Computed values

compound  system  method  remark  decadic logarithm of the forward rate coefficient in s⁻¹ at 200 °C  decadic logarithm of the forward rate coefficient in s⁻¹ at 300 °C  decadic logarithm of the forward rate coefficient in s⁻¹ at 400 °C
reaction Mo(PhEt)2* → Mo(PhEt)* + PhEt* on Mo(321) precovered with 5.4 CO per nm²  1.67 nm² cell, PhEt: ethylbenzene  harmonic transition-state theory on rev-vdW-DF2  this method missed its lab check on clean surfaces' barriers; an adsorbate's ring lies on the surface, and has nearly left its metal; may be too fast, as any rise to the separated fragments isn't counted  8.3  9.1  9.7